| crystal | space group | case | functional | remark | result |
|---|---|---|---|---|---|
| MnP-type iridium monosilicide | Pnma, no. 62 | at 2.5 gigapascals | r2SCAN | - | distance from Si to its farthest first-shell neighbor 2.694 Å; volumetric change -1.094 % |
| PtNi7Si8 | Cm | at 5 GPa | PBE | - | distance from Si to its farthest first-shell neighbor 2.777 Å; volumetric change -2.756 % |
| TiSi | Cmmm | +1.6% biaxial strain in the (010) plane | PBEsol | - | distance from Si to its farthest first-shell neighbor 2.777 Å; perpendicular strain ε⊥ along the (010) normal -2.391 % |
| TiTaSi4 | Amm2 | +1.5% biaxial strain in the (001) plane | PBEsol | - | distance from Si to its farthest first-shell neighbor 2.766 Å; perpendicular strain ε⊥ along the (001) normal -1.434 % |
| SnSi2O6 | C2 | -1.5% biaxial strain in the (001) plane | PBEsol | - | distance from Si to its farthest first-shell neighbor 1.639 Å; perpendicular strain ε⊥ along the (001) normal 0.612 % |
| monoclinic ordered WGe0.5Si1.5 | Pm, no. 6 | uniaxially strained by -3% along [001] | r2SCAN | - | distance from Si to its farthest first-shell neighbor 2.685 Å; ⟨ε⊥⟩ 0.442 % |
| orthorhombic PdNiSi2 | Pmc21, no. 26 | uniaxially strained by -0.8% along [100] | PBEsol | - | distance from Si to its farthest first-shell neighbor 2.697 Å; ⟨ε⊥⟩ 0.319 % |
| monoclinic ordered Sn0.5625Si0.4375 | Cm, no. 8 | (001) biaxial strain, ε = +2.4% | PBEsol | - | distance from Si to its farthest first-shell neighbor 2.671 Å; perpendicular strain ε⊥ along the (001) normal -2.293 % |
| monoclinic GeSi2N4 | Pm, no. 6 | uniaxially strained by -3% along [001] | PBE | - | distance from Si to its farthest first-shell neighbor 1.782 Å; ⟨ε⊥⟩ 0.837 % |
| monoclinic ordered Si2.5Ge0.5N4 | Pm, no. 6 | (001) biaxial strain, ε = +3% | PBE | - | distance from Si to its farthest first-shell neighbor 1.804 Å; perpendicular strain ε⊥ along the (001) normal -2.143 % |
| orthorhombic platinum monosilicide | Pnma, no. 62 | uniaxially strained by +1% along [100] | PBE | - | distance from Si to its farthest first-shell neighbor 2.895 Å; ⟨ε⊥⟩ -0.307 % |
| monoclinic Ti2PtNiSi4 | Pm, no. 6 | (010) biaxial strain, ε = +1% | PBE | - | distance from Si to its farthest first-shell neighbor 2.909 Å; perpendicular strain ε⊥ along the (010) normal -1.679 % |
| monoclinic Sn3Si4C5Ge2 | Cm, no. 8 | at 4.5 gigapascals | r2SCAN | - | distance from Si to its farthest first-shell neighbor 1.971 Å; volumetric change -3.736 % |
| orthorhombic Ge2SiC | Pmm2, no. 25 | at 2.5 gigapascals | PBEsol | - | distance from Si to its farthest first-shell neighbor 2.326 Å; volumetric change -2.252 % |
| rhombohedral Si2CGe | R3m, no. 160 | uniaxially strained by +1% along [0001] | PBE | doubtful | distance from Si to its farthest first-shell neighbor 2.049 Å |
| PtNiGeSi | Pmc21 | -1% biaxial strain in the (001) plane | PBEsol | - | distance from Si to its farthest first-shell neighbor 2.479 Å; perpendicular strain ε⊥ along the (001) normal 1.011 % |